compound & symmetry & functional & remark & result & experiment \\
\hline
rhombohedral calcium bismuth hafnium oxide (CaBi2HfO6) & R3 & HSE & - & clamped-ion dielectric permittivity ε(∞) 4.74; RI 2.18; Δn 0.049; sub-gap reflectivity R 0.137; electronic polarisability 19.9 Å³ per formula unit & - \\
tetragonal Zn3Mg2SeS4 & I-4m2 & r²SCAN & - & clamped-ion dielectric permittivity ε(∞) 4.81; vibrational part of the static dielectric constant 2.97; RI 2.19; Δn 0.031; sub-gap reflectivity R 0.140; electronic polarisability 28.6 Å³ per formula unit & - \\
hexagonal Li10N3Br & P-6m2 & HSE & - & clamped-ion dielectric permittivity ε(∞) 4.24; RI 2.06; Δn 0.021; sub-gap reflectivity R 0.120; electronic polarisability 22.4 Å³ per formula unit & - \\
infinite-layer FeSrO2 & - & HSE & - & clamped-ion dielectric permittivity ε(∞) 4.76; RI 2.18; Δn 0.250; sub-gap reflectivity R 0.138; electronic polarisability 7.37 Å³ per formula unit & - \\
trigonal tungsten molybdenum selenide (WMoSe4) & P-3m1 & HSE & - & clamped-ion dielectric permittivity ε(∞) 11.9; RI 3.45; Δn 1.340; sub-gap reflectivity R 0.304; electronic polarisability 23.2 Å³ per formula unit & - \\
tetragonal CrPdGeO6 & P42nm & HSE & - & clamped-ion dielectric permittivity ε(∞) 7.57; RI 2.75; Δn 0.138; sub-gap reflectivity R 0.218; electronic polarisability 14.4 Å³ per formula unit & - \\
tetragonal intermetallic MgTiNi2Bi2 & I-42d & r²SCAN & - & clamped-ion dielectric permittivity ε(∞) 26.3; vibrational part of the static dielectric constant 6.35; RI 5.13; Δn 0.020; sub-gap reflectivity R 0.454; electronic polarisability 24.3 Å³ per formula unit & - \\
cubic Sn2ClF3 & P213 & HSE & - & clamped-ion dielectric permittivity ε(∞) 3.63; RI 1.91; Δn 0.000; sub-gap reflectivity R 0.097; electronic polarisability 13.4 Å³ per formula unit & - \\
NiGaCrO4 & Imma & r²SCAN+U and HSE06 & - & clamped-ion dielectric permittivity ε(∞) 4.26; vibrational part of the static dielectric constant 4.81; RI 2.06; Δn 0.050; sub-gap reflectivity R 0.121; electronic polarisability 8.80 Å³ per formula unit & - \\
orthorhombic NaKGeO3 & Pna21 & HSE & - & clamped-ion dielectric permittivity ε(∞) 2.61; RI 1.61; Δn 0.012; sub-gap reflectivity R 0.055; electronic polarisability 7.28 Å³ per formula unit & - \\
orthorhombic BaNO3Cl & Pnma & HSE & - & clamped-ion dielectric permittivity ε(∞) 2.86; RI 1.69; Δn 0.141; sub-gap reflectivity R 0.066; electronic polarisability 9.05 Å³ per formula unit & - \\
Sr2ZrGeO6 & Fm-3m & r²SCAN & has imaginary modes & clamped-ion dielectric permittivity ε(∞) 4.09; RI 2.02; Δn 0.000; sub-gap reflectivity R 0.114; electronic polarisability 15.1 Å³ per formula unit; wavenumber of the highest-lying longitudinal polar phonon 770 1/cm & - \\
orthorhombic strontium calcium vanadium oxide (SrCaV2O6) & Pmc21 & PBEsol+U & - & clamped-ion dielectric permittivity ε(∞) 9.31; vibrational part of the static dielectric constant 49.2; RI 3.05; Δn 0.373; sub-gap reflectivity R 0.256; electronic polarisability 19.3 Å³ per formula unit & - \\
monoclinic strontium platinum sulfide (SrPt2S4) & P21/m & HSE & - & clamped-ion dielectric permittivity ε(∞) 7.54; RI 2.75; Δn 0.358; sub-gap reflectivity R 0.217; electronic polarisability 24.7 Å³ per formula unit & - \\
hexagonal ZrK2Si3O9 & P63/m & HSE & - & clamped-ion dielectric permittivity ε(∞) 2.63; RI 1.62; Δn 0.038; sub-gap reflectivity R 0.056; electronic polarisability 17.9 Å³ per formula unit & refractive index 1.655 (wadeite, at 589 nm, along c); ZrK2Si3O9 (wadeite, P-6): size of the birefringence 0.03 (at 589 nm) \\
hexagonal lithium beryllium antimonide (LiBeSb) & P63mc & HSE & - & clamped-ion dielectric permittivity ε(∞) 11.5; RI 3.39; Δn 0.110; sub-gap reflectivity R 0.297; electronic polarisability 9.43 Å³ per formula unit & - \\
tetragonal rubidium aluminum fluoride (RbAlF4) & P4/mmm & HSE & - & clamped-ion dielectric permittivity ε(∞) 1.97; RI 1.40; Δn 0.012; sub-gap reflectivity R 0.028; electronic polarisability 4.89 Å³ per formula unit & - \\
tetragonal potassium cobalt oxide (KCoO2) & P4/nmm & r²SCAN+U and HSE06 & - & clamped-ion dielectric permittivity ε(∞) 3.62; vibrational part of the static dielectric constant 4.82; RI 1.90; Δn 0.039; sub-gap reflectivity R 0.097; electronic polarisability 6.36 Å³ per formula unit & - \\
monoclinic indium gallium hafnium fluoride (InGaHfF6) & C2 & r²SCAN & has imaginary modes & clamped-ion dielectric permittivity ε(∞) 2.75; RI 1.66; Δn 0.074; sub-gap reflectivity R 0.061; electronic polarisability 15.7 Å³ per formula unit; wavenumber of the highest-lying longitudinal polar phonon 586 1/cm & - \\
monoclinic Ge2SiSe4 & P21/c & HSE & - & clamped-ion dielectric permittivity ε(∞) 7.78; RI 2.79; Δn 0.474; sub-gap reflectivity R 0.223; electronic polarisability 29.9 Å³ per formula unit & - \\
orthorhombic TlClO4 & Pnma & r²SCAN & - & clamped-ion dielectric permittivity ε(∞) 2.75; vibrational part of the static dielectric constant 7.76; RI 1.66; Δn 0.008; sub-gap reflectivity R 0.061; electronic polarisability 8.81 Å³ per formula unit & refractive index 1.6446 (orthorhombic, at 589 nm, middle principal value) \\
orthorhombic Ca3Se2S & Immm & r²SCAN and r²SCAN+rVV10 & - & clamped-ion dielectric permittivity ε(∞) 4.95; vibrational part of the static dielectric constant 5.90; RI 2.22; Δn 0.002; sub-gap reflectivity R 0.144; electronic polarisability 20.2 Å³ per formula unit & - \\
Ba2TbNbO6 & I4/m & r²SCAN & - & clamped-ion dielectric permittivity ε(∞) 4.47; vibrational part of the static dielectric constant 39.1; RI 2.11; Δn 0.014; sub-gap reflectivity R 0.128; electronic polarisability 19.5 Å³ per formula unit & - \\
monoclinic Na2CN2 & C2/m & HSE & - & clamped-ion dielectric permittivity ε(∞) 2.61; RI 1.62; Δn 0.320; sub-gap reflectivity R 0.056; electronic polarisability 5.33 Å³ per formula unit & - \\